DFT results

Calculations on the (001) surface of Ba5Bi2O2 (C2/m) (15.5 Å film) with HSE12 yield an ionization potential of 3.06 eV. Calculations on a thin film exposing the (010) face of La3Bi7 (roughly 13 Å in thickness, outermost Bi sites occupied by Sb) with HSE06 yield a calculated VBM–CBM gap of 0.00 eV. Calculations on AcHO2 (P2_1/m) with PBEsol yield a min. optical phonon freq. at Γ (imag. as negative) of -257.2 cm^-1. With HSE06, we obtain for a (010)-oriented surface of Cs2BaCd2O4 (C2/m) (7.9 Å thick film) a calculated minimum vertical band gap of 2.832 eV. With PBEsol, we obtain for Hf5In2 (C2/m) a density of states within about 0.2 eV of the Fermi energy of 0.942 states/eV per atom, a Hill shear modulus of 38.82 GPa, a Young's modulus E in the Hill approximation of 103.8 GPa, a ν (Hill average) of 0.338, a vL (polycrystal) of 3.564 km/s and an isotropic aggregate VS of 1.765 km/s. With r2SCAN+D3(BJ), we obtain for the (001) surface of CsO4Br (I41/amd) (18.5 Å film) an ionization potential of 7.65 eV. With PBEsol, we obtain for IrRhAu4Zn10 (Cmmm) a mean atomic volume of 14.4 Å³ per atom. Calculations on Li substituting for Cu in ZrAuCu (P-6m2) (1 in 12) with PBEsol yield a substitution energy of 0.15 eV. Calculations on Mg4IrPdGe2 (P-6m2) with optB88-vdW yield a density of states within about 0.4 eV of the Fermi energy of 0.193 states/eV per atom. With DD-r2SCANH, we obtain for Zr substituting for Ba in rock-salt BaO (Fm-3m) (1 in 16) a calculated energy gap between occupied and unoccupied states of 0.000 eV. Calculations on a neutral Pt-site vacancy (VPt) (4-fold site) in LaPt4Zn2Al (R-3m) (32 atoms per supercell) with HSE06 yield a density of states within about 0.4 eV of the Fermi energy of 0.355 states/eV per atom. Calculations on Cl substituting for S (ClS) (site 3 of 7) in P2S7 (P-1) (substitution level 1/28) with r2SCANh yield a calculated width of the largest electronic gap close to EF of 1.863 eV, a calculated energy gap between occupied and unoccupied states of 1.863 eV, a cell spin magnetic moment of 1 μ_B and a maximum local spin moment of 0.357 μ_B.